Calculated properties

When Sc3Ni2Ag3 (P-62m) is calculated with r2SCAN, the plasma frequency is 3.84 eV, the rms Fermi velocity is 3.40 ×10⁵ m/s, the resistivity times mean free path is 12.9 ×10⁻¹⁶ Ω m², the lowest plasma frequency is 3.68 eV, the highest plasma frequency is 4.13 eV and the resistivity times mean free path along best axis is 12.2 ×10⁻¹⁶ Ω m².